Computed values

crystal, symmetry, method, remark, result
Mg6GaGe2, Immm, r2SCAN, "metallic, and in good metals electrons carry most of the heat", B/G 1.33; longitudinal acoustic velocity 5.84 km/s; transverse acoustic velocity 3.58 km/s; v_m 3.96 km/s; Debye temperature (Θ_D) 422 K; minimum lattice contribution to the thermal conductivity 0.93 W/m·K
Li8Pr7Ge10, Cmmm, r2SCAN, -, interband imaginary permittivity ε″ at 0.5 eV 41; interband imaginary permittivity ε″ at 0.75 eV 21; interband imaginary permittivity ε″ at 1 eV 17; interband imaginary permittivity ε″ at 1.25 eV 15; interband imaginary permittivity ε″ at 1.5 eV 15; interband imaginary permittivity ε″ at 2 eV 17
La2Pd3AuGa4, P-4m2, r2SCAN, -, interband imaginary permittivity ε″ at 3 eV 5.8; interband imaginary permittivity ε″ at 5 eV 6.4
BiMn2Se4, Cmcm, r2SCAN, -, closest Mn–Se contact distance 2.53 Å; closest Bi–Se contact distance 2.85 Å
La2Ni2Zn3Al, Cm, r2SCAN, -, small-sphere absorption in water over the 400–700 nm range 14 μm²/μm³; small-sphere absorption in water over the 700–1350 nm range 5.5 μm²/μm³
IrTe6I3, R-3c, r2SCAN+rVV10, -, mean Bader atomic volume of iridium 20.1 Å3; mean Bader atomic volume of tellurium 31.8 Å3; mean Bader atomic volume of iodine 44.6 Å3
Mg6Zn2Sn, Immm, r2SCAN, -, hyperbolic bandwidth 0.00 eV; mean interband ε″ (800–2500 nm) 63
Mg2FeRuAs2, C2/m, r2SCAN, -, ⟨q_Bader⟩(Mg) 1.61 e; ⟨q_Bader⟩(Fe) 0.26 e; ⟨q_Bader⟩(Ru) -0.70 e; ⟨q_Bader⟩(As) -1.39 e
TiP2O6F2, P-3, r2SCAN+rVV10, -, second-order elastic constant C11 107 GPa; second-order elastic constant C12 -15.5 GPa; second-order elastic constant C13 21.9 GPa; second-order elastic constant C33 30.8 GPa; second-order elastic constant C44 20.7 GPa; second-order elastic constant C14 -7.4 GPa
Sr2ZnBiSb, Cmc2_1, r2SCAN+rVV10, -, closest Zn–Sb contact distance 2.75 Å; closest Zn–Bi contact distance 2.95 Å; closest Sr–Sb contact distance 3.24 Å
tetragonal sodium tetrathioantimonate, P-42_1c, r2SCAN, -, ⟨q_Bader⟩(Na) 0.87 e; ⟨q_Bader⟩(Sb) 1.64 e; ⟨q_Bader⟩(S) -1.07 e
Pd4B, I4_1/amd, r2SCAN, -, B NQCC (absolute value) 0.918 MHz; highest zero-field quadrupole resonance frequency of the B nuclei 0.459 MHz
ZrTi2AgN, P4/mmm, r2SCAN, -, "CIE L* 76; CIELAB red-green coordinate a* 2; CIELAB yellow-blue coordinate b* -3; CIE 1976 a,b chroma 4"
Mn6OF11, C2, r2SCAN+U, -, energy above the convex hull 27 meV per atom; ρ 4.01 g/cm3
Cs3SrCd2Cl9, P-3m1, r2SCAN+rVV10 shifted to the HSE06 gap, -, "threshold energy for direct absorption of 1 per micrometer 4.98 eV; calculated absorption onset energy minus bandgap 0.37 eV; threshold energy for direct absorption of 10 per micrometer 5.79 eV; direct absorption coefficient at 589 nm 0.00 per μm; ideal solar cell efficiency η (thickness L = 0.5 μm, direct absorption) 0.0 %"
NaPuO2, C2/c, r2SCAN+U, -, depth of the opposite-spin VBM below the overall VBM 3.10 eV; E_CBM(opposite spin) − E_CBM 0.41 eV